{"compound": "orthorhombic As1 K2 Li4 Sb1", "space_group": "Pmm2, #25", "method": "PBEsol", "remark": "doubtful", "static ε_r": 11.7}
{"compound": "rhombohedral Mg5 S1 Se1 Te3", "space_group": "R3m, #160", "system": "uniaxial [0001] strain of -1.6%", "method": "r²SCAN", "static ε_r": 7.3}
{"compound": "tetragonal Be1 Hg1 S4 Zn2", "space_group": "I-42m, #121", "method": "r²SCAN", "static ε_r": 10.7}
{"compound": "MgIn2SnO6", "space_group": "R3", "method": "PBEsol", "static ε_r": 12.0}